| Formula | Space group | System | Method | Result |
|---|---|---|---|---|
| AlAgS2 | Pna2_1, orthorhombic | (100) facet, 6.6 Å film | r2SCAN | surface energy 0.3 J/m2 |
| CdPb5S6 | C2/m, monoclinic | (010) facet, 12.3 Å film | PBEsol | ionization energy 4.6 eV |